Calculated properties

compound; symmetry; system; method; remark; result
H₃O⁺-mediated Si–O bond hydrolysis in Si(CH₃)₂(OH)–OH (low-k SiCOH cluster model) in aqueous solution; -; 3 further explicit waters, etchant at 1 mol/L, associative path; ωB97M-V/SMD//B3LYP-D4; "this method missed its lab check; in ωB97M-V/SMD it lies below a neighboring minimum, so is no barrier from that side; probably too high, as the hydronium must stay beside the bond"; "G(TS1) − G(separated reactants) for Si–O bond formation with H transfer at 25 °C 72.5 kJ/mol; free energy of the second transition state (Si–O bond breaking and hydrogen transfer) with respect to the isolated reactants at 25 °C 71.3 kJ/mol"
a-InGaO (In:Ga = 3:1); -; O atom (neighbours Ga at 1.85 Å (which has 4 O), In at 2.12 Å (5 O), In at 2.14 Å (7 O)), defect-free, quenched sample 5, 1 eV broadening, energy scale calibrated to ZnO's measured peak; r²SCAN with half a core hole; "such values missed their lab check; a learned potential made the glass"; "O K-edge XANES onset energy at σ = 0.25 Mb 531.90 eV; normalized first moment of the O K-edge XAS spectrum over 528–548 eV 538.81 eV; O K-edge XAS peak position (1st of 3 peaks) 533.8 eV; absorption peak position E_peak at the O K edge (peak 2 of 3) 536.2 eV; E_peak (O K-edge absorption, peak 3 of 3) 540.2 eV"
a-InGaZnO₄ terminated by OH at an areal density of 6.9 nm⁻²; -; band of the O-H stretch of OH bonded to Ga (one mode per cell) at the reacting site after the step O-H* + AlMe3 → O-AlMe2* + CH4, 1.2 nm² cell; PBEsol; "such values missed their lab check in r2SCAN+rVV10; one small patch, and a learned potential made the glass; the product may have lower forms"; harmonic normal-mode frequency 3701 cm⁻¹
a-InZnO (In:Zn = 1:1); -; O atom (neighbours In at 2.01 Å (which has 4 O), In at 2.07 Å (6 O), In at 2.10 Å (6 O)), defect-free, quenched sample 7; HSE06 ΔSCF on r²SCAN geometries; "not checked against measurements; a learned potential made the glass"; O 1s binding energy relative to the average for oxygen in the defect-free film 0.06 eV
solid Pt(C8H5F3NO)2 (C8H5F3NO has SMILES [O-]C(=Cc1ccccn1)C(F)(F)F); -; molecular crystal, space group P-1, 2 formula units per primitive cell; r²SCAN-D4//rev-vdW-DF2; the same calculation in rev-vdW-DF2 missed its lab check on differences between like compounds; heat of sublimation at 298 K 138.9 kJ/mol
N-terminated (101̄1) surface of epsilon-phase TaN containing one As-on-Ta point defect at a depth of 0.9 Å; -; As relaxes off the site; RPBE on rescaled rev-vdW-DF2 geometries; "the same calculation in rev-vdW-DF2 missed its lab check on pure metals; metastable, as a structure with a displaced host atom lies lower"; "E_subst for As replacing Ta, with μ(As) = E(AsH₃, gas) − (3/2)E(H₂, gas) and μ(Ta) = E(solid Ta) per atom 1.75 eV; segregation energy ΔE_seg referenced to a like site 3.3 Å beneath the surface (negative values favour this site) -2.18 eV"
amorphous In-Ga-Zn oxide (In:Ga:Zn = 3:1:1); -; "O atom (bonded to 3 In; 2.92 Å from the defect) at interstitial H (charge -1; as a hydroxyl; nearest metals In at 2.7 Å, In at 2.7 Å, In at 2.7 Å, In at 2.8 Å and Ga at 3.1 Å)"; LAK on r²SCAN geometries; "such values missed their lab check; a learned potential made the glass; metals trap two of the electrons, and in HSE06 such forms are almost never as stable as charge +1; includes a lasting rearrangement of the glass"; C_Q(¹⁷O) 4.24 MHz
body-centered cubic tantalum; -; diffusion of the Ag_Ta-V_Ta complex, path: the lowest for long-range travel; r2SCAN; the same calculation in PBEsol missed its lab check; "migration volume ΔVm = ∂Em/∂P 1.6 Å3; minimum ∂Em/∂ε_biax over orientations, (110) plane, tensile strain positive -54 meV/%; maximum ∂Em/∂ε_biax over orientations, (110) plane, tensile strain positive 15 meV/%; strain sensitivity of the diffusion (migration) barrier, ∂Em/∂ε, uniaxial stress along [100], tension positive -5 meV/%"
added hydrogen atom in amorphous W₆₄B₂₀N₁₆; -; mean over cells, no tunneling; r²SCAN + harmonic transition-state theory; "not checked against measurements; for H in metallic glasses such barriers are mostly above the measured ones; a learned potential made the glass; may be off by several orders of magnitude"; "base-10 logarithm of the diffusivity in m²/s at 25 °C -22.7; base-10 logarithm of the diffusivity in m²/s at 100 °C -19.4; base-10 logarithm of the diffusivity in m²/s at 400 °C -13.6"
the reaction O3* → O2* + O* on Ir(111) precovered with 7.8 CO per nm²; -; 1.03 nm² cell; harmonic transition-state theory on RPBE//rev-vdW-DF2; "the layer rearranges into a higher form than its reference, and a lower one may exist; no saddle, as the path falls straight to the products"; "log10 of the site-normalized backward rate constant in s⁻¹ at unit coverages, 300 °C -3.5; log10 of the reactive sticking coefficient at 300 °C, neglecting site blocking by the layer 0.0"
monoclinic HfO2; P21/c; Al on Hf's site next to Al on Hf's site, net spin 1 μB at charge +1 and 0 μB at charge 0; r2SCAN; the same atoms are lower as another defect; "ΔQ (+1/0) 3.01 amu^½ Å; ΔR_max between charge states +1 and 0 0.11 Å"
the gas-phase protolysis AlH(CH3)2 + H2O2 → AlH(CH3)(OOH) + CH4; -; -; ωB97M-V//ωB97X-D3(BJ); -; "ΔHr(T = 298 K) -155.8 kJ/mol; ΔGr at 1 bar and 100 °C -142.0 kJ/mol; ΔGr at 1 bar and 200 °C -138.6 kJ/mol; ΔGr at 1 bar and 300 °C -135.2 kJ/mol; ΔGr at 1 bar and 400 °C -131.8 kJ/mol"
gas-phase ligand exchange SiH2I2 + Al(N(CH3)2)3 → SiHI2N(CH3)2 + AlH(N(CH3)2)2; -; -; ωB97X-D3(BJ); -; "d(Si-H) for the reacting bond of reactant 1 1.48 Å; Mayer's bond order for the reacting silicon-hydrogen bond in the first-listed reactant 0.94; Hirshfeld charge q_Si in reactant 1 0.24 e; length of the reacting Al–N bond in the second reactant 1.78 Å; Mayer bond order in reactant 2 of the Al–N bond involved in the reaction 1.11; Hirshfeld charge of the aluminum atom in the second reactant 0.58 e"
amorphous In-Zn oxide (In:Zn = 1:3); -; "In atom (bonded to 5 O; 3.31 Å from the defect) at an O vacancy holding one H (charge +1; as H on metal; the missing O was bonded to 1 In and 3 Zn; nearest metals In at 1.8 Å, Zn at 2.1 Å, Zn at 2.2 Å, Zn at 2.2 Å and In at 3.3 Å)"; r2SCAN; "such values missed their lab check, which had only other elements; a learned potential made the glass"; "¹¹⁵In nuclear quadrupole coupling constant (C_Q) 288 MHz; electric field gradient asymmetry parameter 0.70"
bilayer of H-MoSeTe (Se-Mo-Te from the bottom) on H-MoSeTe (Te-Mo-Se from the bottom) in AbA BaB stacking; -; sites lettered from the bottom, anions in capitals; LDA; not checked against measurements; "valence-band maximum (VBM) vs. vacuum above the slab -4.345 eV; E_CBM w.r.t. the vacuum above the top surface -3.805 eV"
reaction H2O2* → 2 OH* on Rh(111) precovered with 1.3 hfac per nm²; -; 1.57 nm² cell, hfac: hexafluoroacetylacetonate; optB88-vdW//rev-vdW-DF2; "the same calculation in rev-vdW-DF2 missed its lab check on clean surfaces' barriers; an adsorbed state may be short-lived; the saddle is mainly another motion than the bond's breaking"; intrinsic activation energy of the surface step, from the adsorbed reactant 0.02 eV